Calculated properties

| Compound | Case | Functional | Remark | Result |
|---|---|---|---|---|
| a-HfO₂ (6.7 F/nm²) | Cl atom (bonded to Ti; Cl-Ti 2.19 Å) of intact adsorbed TiCl4, adsorbate coverage of 0.84 per nm² | PBEsol ΔSCF on r2SCAN+rVV10 geometries | not checked against measurements; one small patch, and a learned potential made the glass; the surface is metastable, as it has a lower form; a bond of the surface opens | chemical shift ΔEb of the chlorine 2p3/2 binding energy relative to chlorine bonded to titanium in TiCl₄ vapour -1.88 eV |
| low quartz SiO₂(10-10) with 7.6 vicinal hydroxyls per nm² | Cl atom (bonded to Hf; 2.3 Å above the adsorbate-free surface's top heavy atom; one of 3 alike) of intact adsorbed HfCl4, adsorbate coverage of 0.76 per nm² | HSE06 ΔSCF on r2SCAN+rVV10 geometries | not checked against measurements | chemical shift ΔEb of the chlorine 2p3/2 binding energy relative to chlorine bonded to hafnium in HfCl₄ vapour -1.18 eV |
| Si₀.₅Ge₀.₅(100)(2×1) surface with one chlorine atom bonded to each end of every dimer | Cl atom (in CH3AlCl; bonded to Al) of reacted AlMe2Cl (split into CH3AlCl2 (with Cl from the slab, on Cl) and CH3 (on Si)), adsorbate coverage of 0.82 per nm² | HSE06 ΔSCF on r2SCAN+rVV10 geometries | not checked against measurements; one random arrangement of the alloy; other products may be lower | Cl 2p3/2 CLS relative to Cl bonded to Al in gas-phase dimethylaluminium chloride -1.11 eV |
| bare, unpassivated (100) TiN | Cl atom (in Cl3Si; bonded to Si, and to Ti of the surface; one of 2 alike) of the adsorbed product of the step SiCl3* → SiCl2* + Cl* (earlier: Si2Cl6 dissociates at its bond to SiCl3; SiCl3 = trichlorosilyl), adsorbate coverage of 0.86 per nm² | r2SCAN ΔSCF on r2SCAN+rVV10 geometries | not checked against measurements; the program warned about the relaxation's electronic state; the product may have lower forms | ΔBE(Cl 2p3/2) vs. Cl bonded to Si in Si₂Cl₆(g) (adsorbate-free surface work function Φ added) -3.94 eV; Cl 2p3/2 BE shift, initial-state part (adsorbate-free surface WF added, reference: Cl bonded to Si in gas-phase Si₂Cl₆) -1.77 eV; electronic relaxation part of the work-function-corrected chlorine 2p3/2 XPS shift vs. Cl attached to Si in Si₂Cl₆ vapour (Φ of the adsorbate-free surface added) -2.17 eV |
| clean Rh(111) | Cl atom (bonded to W; one of 2 alike) of intact adsorbed WCl6, adsorbate coverage of 1.01 per nm² | PBEsol ΔSCF on r2SCAN+rVV10 geometries | not checked against measurements; at best metastable, as a reacted form is lower; a charge-transfer final state, so the main line may lie higher | ΔBE(Cl 2p3/2) vs. Cl bonded to W in WCl₆(g) (adsorbate-free surface work function Φ added) -2.80 eV |
| hydroxylated wurtzite ZnO(0001) with a bridging OH density of 5.6 × 10¹⁴ cm⁻² | Cl atom (bonded to Zn of the surface) of reacted Si2Cl6 (split into Cl5Si2 (on O) and Cl (on Zn)), adsorbate coverage of 0.92 per nm² | HSE06 ΔSCF on r2SCAN+rVV10 geometries | not checked against measurements; the slab has an unscreened polarization field; other products may be lower | chemical shift ΔEb of the chlorine 2p3/2 binding energy relative to chlorine bonded to silicon in Si₂Cl₆ vapour -5.01 eV |
| (010) β-Ga₂O₃ hydroxylated to 5.8 bridging and 5.8 terminal OH/nm² | Cl atom (in Cl3Zr; bonded to Zr; accepting an H bond from O) of the adsorbed product of the step O-H* + ZrCl4 → O-ZrCl3* + HCl, adsorbate coverage of 0.73 per nm² | HSE06 ΔSCF on r2SCAN+rVV10 geometries | not checked against measurements; the product may have lower forms | chemical shift ΔEb of the chlorine 2p3/2 binding energy relative to chlorine bonded to zirconium in ZrCl₄ vapour -2.11 eV |
| pristine monoclinic ZrO₂(-111) | Cl atom (bonded to Mo, and to Zr of the surface; Cl-Mo 2.59 Å, Cl-surface Zr 2.68 Å) of intact adsorbed MoOCl4, adsorbate coverage of 0.75 per nm² | PBEsol ΔSCF on r2SCAN+rVV10 geometries | not checked against measurements; partly dissociated, with a bond stretched by over 18% | chemical shift ΔEb of the chlorine 2p3/2 binding energy relative to chlorine bonded to molybdenum in MoOCl₄ vapour -2.21 eV |
| amorphous Si3N4 with 4.3 F and 4.3 NH per nm² | Cl atom (bonded to B; one of 3 alike) of intact adsorbed BCl3, coverage 0.86 per nm² | r2SCAN ΔSCF on r2SCAN+rVV10 geometries | not checked against measurements; one small patch, and a learned potential made the glass; the surface is metastable, as it has a lower form | chemical shift ΔEb of the chlorine 2p3/2 binding energy relative to chlorine bonded to boron in BCl₃ vapour -3.25 eV; Cl 2p3/2 binding-energy shift excluding final-state relaxation, relative to Cl bound to B in gaseous BCl₃ -1.98 eV; electronic relaxation part of the chlorine 2p3/2 XPS shift, referenced to Cl attached to B in BCl₃ vapour -1.27 eV |
| clean Ta(110) | Cl atom (bonded to 4 Ta of the surface) of reacted TaCl5 (split into Cl3Ta (on Ta) and 2 × Cl (on Ta)), adsorbate coverage of 0.81 per nm² | r2SCAN ΔSCF on r2SCAN+rVV10 geometries | not checked against measurements; other products may be lower | ΔEB(Cl 2p3/2) + Φ(adsorbate-free surface), relative to the average over 5 Cl bonded to Ta in gaseous TaCl₅ -1.20 eV; initial-state part of the Cl 2p3/2 shift (relative to Cl bonded to Ta in gaseous TaCl5, a mean over 5 such atoms, after adding the adsorbate-free surface's work function) 1.30 eV; final-state (screening) part of the Cl 2p3/2 shift (relative to Cl bonded to Ta in gaseous TaCl5, a mean over 5 such atoms, after adding the adsorbate-free surface's work function) -2.50 eV |
| Al₂O₃ (amorphous, 7.2 surface OH per nm²) | Cl atom (bonded to Mo) of intact adsorbed MoCl5, adsorbate coverage of 0.90 per nm² | PBEsol ΔSCF on r2SCAN+rVV10 geometries | not checked against measurements; one small patch, and a learned potential made the glass; the surface is metastable, as it has a lower form; less sure, as electrons probably drifted into a level that the hole pulls down | chemical shift ΔEb of the chlorine 2p3/2 binding energy relative to chlorine bonded to hydrogen in HCl vapour -3.17 eV |